Computed values

Formula	Symmetry	System	Functional	Result	experimental value
β-CdP2	P4_32_12, #96	-	r2SCAN+rVV10	volumetric mass density 4.19 g/cm3; energy above the lowest-energy combination of other phases -30 meV per atom; cohesive energy E_c 2.99 eV/atom	CdP2 (tetragonal): density 4.19 g/cm³
stannite Cu2HgGeS4	-	-	HSE06	300 K lattice thermal conductivity (LTC) along a from the Peierls–Boltzmann equation using HSE06 2.57 W/mK; lattice contribution to the thermal conductivity along b at 300 K (Boltzmann transport, HSE06 hybrid functional) 2.57 W/mK; HSE06 κ_ph(300 K) along the crystallographic c axis from the Peierls–Boltzmann equation 1.51 W/mK; thermal-conductivity-weighted median phonon mean free path at 300 K from HSE06 BTE calculations 92.5 nm; orientation-averaged phonon thermal conductivity at 300 K excluding phonon-isotope scattering (BTE with the HSE06 hybrid functional) 2.24 W/mK; 4ph share of the total scattering rate of heat-carrying phonons at 300 K (HSE06 phonon BTE) 25.7 %	-
rubidium lithium oxide (RbLiO)	Pnma, #62	(001) slab	r2SCAN+rVV10	surface energy per unit area 0.38 J/m2	-
La2Pd6Zn intermetallic	P-3m1, #164	-	r²SCAN	E_f -0.80 eV/atom	-
Cu2CdO4	I41/a	-	strained cells' levels (r2SCAN, without spin-orbit coupling)	deformation potential constant E_1 for electrons 1.5 eV	-
Sc5SbSe4	C2/m, #12	-	r²SCAN	B_0 82 GPa	-
gallium aluminum antimonide (GaAlSb2)	I-42d, #122	-	r2SCAN+rVV10	volumetric mass density 4.90 g/cm3; energy above the lowest-energy combination of other phases 3 meV per atom; cohesive energy E_c 3.31 eV/atom	-
scandium bismuth telluride (Sc5Bi4Te)	I4/m, #87	-	PBEsol	mean atomic volume 25.8 Å³/atom	-
Zn2NiSeO6	R3, #146	-	r2SCAN+U	E_f -1.20 eV/atom	-
Fe13Si2	P-1	(011) surface	r²SCAN	surface energy per unit area 2.40 J/m2	-
zirconium aluminum carbide (Zr5Al2C3)	R-3m, #166	-	r²SCAN	rigidity modulus 107 GPa; Young's modulus 256 GPa	-
InSbSe	Pnma	temperature: 300	r2SCAN+rVV10	lattice contribution to the thermal conductivity at 300 K, maximized over direction (Boltzmann equation, r2SCAN functional) 5.97 W/mK; r2SCAN-BTE orientationally averaged lattice thermal conductivity at 300 K in the isotopically pure limit 3.26 W/mK; four-phonon scattering fraction for heat-carrying modes at 300 K from the Boltzmann transport equation with r2SCAN 13.3 %; MFP below which phonons contribute 50% of κ_lat at 300 K (r²SCAN, BTE) 38.8 nm; a-axis lattice thermal conductivity at 300 K (r2SCAN, phonon BTE) 2.34 W/mK; lattice contribution to the thermal conductivity along b at 300 K (Boltzmann transport, r2SCAN meta-GGA) 5.97 W/mK	-
titanium tin nitride (Ti3SnN2)	P6_3/mmc, #194	-	r²SCAN	mean atomic volume 12.6 Å³/atom	-
defect chalcopyrite HgAl2S4	-	-	r²SCAN	E_f -0.99 eV/atom	-
yttrium cobalt phosphide (YCo6P4)	P-6m2, #187	-	r²SCAN	volumetric mass density 7.30 g/cm3; energy above the lowest-energy combination of other phases 33 meV per atom; cohesive energy E_c 4.87 eV/atom; electronic DOS g(E_F) 0.31 per eV per atom	-
B2 FeRh(211) slab	-	-	r²SCAN	surface energy per unit area 2.34 J/m2	-